Computed values

PBEsol gives rock-salt zirconium nitride (r²SCAN geometry) an areal ballistic conductance for transport normal to the (001) plane of 1.05 ×10¹⁵ S/m², an areal ballistic conductance for transport normal to the (110) plane of 1.14 ×10¹⁵ S/m² and an areal ballistic conductance for transport normal to the (111) plane of 1.17 ×10¹⁵ S/m². ωB97M-V//ωB97X-D3(BJ) predicts that gaseous TaCl(OH) (name: chloro(hydroxo)tantalum) (remark: a ground state's spin is unsure) has a change in cation energy upon geometry optimization from the neutral structure of -0.41 eV and an anion relaxation energy (E_relaxed − E_neutral geometry) of -0.01 eV. HSE06-D3(BJ)//r²SCAN+rVV10 gives the etch step (*Si)2(*SiBr)SiBr + Br(g) → (*Si)(*SiBr)SiBr2 + *Si• (Br• breaking the Si-Si back bond) on Si(100)-(2×1):Br with one Br on each dimer atom (in-plane supercell area: 1.18 nm2) (remark: not checked against measurements; without the halogen atom's spin-orbit coupling) an adsorption energy before reaction (negative if bound) of -0.30 eV. harmonic transition-state theory on optB88-vdW//rev-vdW-DF2 predicts that CH3CHC(O)CHCHCHCH* + O* -> CH3CHC(O)CHCHCHC* + OH* on Rh (111) (remark: the same calculation in rev-vdW-DF2 missed its lab check on barriers) has a log10 k_fwd (s⁻¹ per site, unit coverages) at 200 °C of 0.7, a log10 k_fwd (s⁻¹ per site, unit coverages) at 300 °C of 3.0, a log10 k_fwd (s⁻¹ per site, unit coverages) at 400 °C of 4.6 and a log10(k_rev/s⁻¹) at 300 °C, per site at unit coverages of 4.1. optB88-vdW//rev-vdW-DF2 gives SiCl* → Cl* + Si* on Si-terminated PtSi(011) (b < a < c setting) (remark: the same calculation in rev-vdW-DF2 missed its lab check) a reaction barrier measured from the adsorbed reactant of 0.36 eV. r²SCAN with HSE06 band edges predicts that Si-site vanadium in alpha-silicon nitride (6c Wyckoff site, 4 N neighbors, mean distance 1.74 Å) (remark: less sure for a partly filled d or f shell; the carriers may be the host's own; a charge may not be stable; the host's gap may be too narrow; this method missed its lab check) has a (2−/−) level relative to the valence band maximum of 5.75 eV and a (2−/−) level's depth below the conduction band minimum of 0.38 eV. r²SCAN predicts that vacancy-mediated Ru diffusion in Al1 C1 Ti2 [P63/mmc, No. 194] (replacing aluminum, with an aluminum-site vacancy as its partner) (remark: not checked against measurements; a lower path may be missing; activation energies built on it missed their lab check) has an activation energy for migration within the (001) plane of 0.87 eV and a highest saddle-point energy for solute jumps, relative to the most stable solute–vacancy pair of 0.52 eV. r²SCAN gives an O atom (bonded to 1 In and 2 Ga; 3.78 Å from the defect) at interstitial H (charge +1; as a hydroxyl; nearest metals Ga at 2.3 Å, Zn at 2.6 Å, Zn at 2.8 Å, Ga at 3.3 Å and In at 3.5 Å) in amorphous InGaZnO4 of low density (5.24 g/cm³) (remark: not checked against measurements; a learned potential made the glass; without the cell's charged background, about 0.2 eV higher per unit of positive charge; with the core hole its sign may differ) an O 1s BE shift (initial state only) vs. mean O BE of the defect-free film of 0.34 eV and a defect-induced initial-state shift in the O 1s binding energy of the same atom of 0.18 eV.